Compound; System; Theory; Remark; Longest Mo-C bond length within the adsorbate [Å]; Longest C-C bond length within the adsorbate [Å]; C-O bond length within the adsorbate [Å]
Mo(CH2CHCH2)Cp(CO)2 adsorbed on Mo(321) precovered with 10.8 NH per nm²; 1.67 nm² of surface per periodic cell; rev-vdW-DF2; "an adsorbed state may be short-lived; it may split as it lands"; 2.40; 1.43; 1.17